DFT results

Task: estimate the optB88-vdW//rev-vdW-DF2 result for Ru(CO)5 adsorbed on Al-terminated RuAl(100) precovered with 16.1 H per nm² (1.61 nm² cell) (remark: the same calculation in rev-vdW-DF2 missed its lab check on clean surfaces).
Answer: E_ads (negative if bound) -2.53 eV and adsorption energy difference from the bare surface (positive if weaker) -0.38 eV

Q: What does r²SCAN+rVV10//rev-vdW-DF2 give for HCOOH adsorbed on Ir(211) precovered with 1.6 (EtCp) per nm² (1.82 nm² cell) (remark: the same calculation in rev-vdW-DF2 missed its lab check on clean surfaces)?
A: The E_ads (negative if bound) is -1.31 eV.